{"compound": "m-HfO₂", "system": "(V_O–Sc_Hf) defect complex, O sublattice position coordinated by 3 Hf atoms, mean separation 2.08 Å, total spin magnetization 0 μB (charge state +1), 1 μB (charge state 0), metastable state of the 0 defect", "method": "HISS", "remark": "such values missed their lab check", "vertical emission energy if radiative (electron capture at charge +1) [eV]": 0.50, "vertical photoionization energy (electron release from charge 0) [eV]": 3.24}